| compound | system | theory | remark | distance of the incident particle from the nearest target atom 1.3 fs into the simulation [Å] | distance of the incident particle from the nearest target atom 24 fs into the simulation [Å] | distance of the incident particle from the nearest target atom 44.4 fs into the simulation [Å] | distance of the incident particle from the nearest target atom 64.8 fs into the simulation [Å] | distance of the incident particle from the nearest target atom 85.6 fs into the simulation [Å] | distance of the incident particle from the nearest target atom 107.9 fs into the simulation [Å] |
|---|---|---|---|---|---|---|---|---|---|
| clean (111)-oriented platinum surface | one impact of a neutral 6.8 eV Xe atom, θi = 45° from the normal, impact parameters b1 = 0.89 Å and b2 = 1.11 Å (both top-layer Pt), Ts = 0 K, depth = 0 at the topmost host atom, negative above | r2SCAN molecular dynamics | one trajectory, not a mean | 4.43 | 3.91 | 3.50 | 3.18 | 2.76 | 2.22 |